Task: estimate the HSE06 result for SrCu$_{2}$O$_{2}$ (I4$_{1}$/amd) (+1.5% [110] uniaxial strain).
Answer: conduction-band effective mass 0.37 m0

Task: estimate the rSCAN result for Ba$_{3}$SrGe$_{2}$O$_{6}$ (P$\bar{3}$m1) ((10$\bar{1}$0) in-plane biaxial strain of -2%) (remark: doubtful).
Answer: conduction-band effective mass 1.24 m0